DFT results

Task: estimate the r²SCAN result for hollandite-type KMn₆O₁₂ [I4/m, #87].
Answer: theoretical band gap 0.1 eV

Task: estimate the HSE06 result for coesite (SiO₂).
Answer: theoretical band gap 7.7 eV
When SiO2 (amorphous, fused silica) is measured, the band gap is 9.0 eV (298 K).

Task: estimate the DD-r2SCANH result for tetragonal SiS₂ [I-42d, #122].
Answer: theoretical band gap 4.6 eV

Task: estimate the HSE06 result for Ba3Al3N5 [P-1].
Answer: theoretical band gap 2.8 eV